Computed values

## NbTaCN in R3m, neutral nitrogen interstitial, cell size N<sub>atoms</sub> = 28
GGA-PBEsol results
D(E) averaged from about 0.4 eV below to about 0.4 eV above E<sub>F</sub>: 0.334 states/eV per atom

## GaCuCoAs in Pmn2<sub>1</sub>, (010) surface, 17.3 Å thick film
GGA-PBE results
D(E) averaged from about 0.2 eV below to about 0.2 eV above E<sub>F</sub>: 0.540 states/eV per atom